- bare Ir(111), F atom (bonded to Ir of the surface) of reacted SF4 (split into F3S (on Ir) and F (on Ir)), coverage 0.98 per nm²: r²SCAN+rVV10 (remark: other products may be lower) d(F–Ir_surf) 1.94 angstrom, vertical distance above the highest heavy atom of the adsorbate-free surface 2.0 angstrom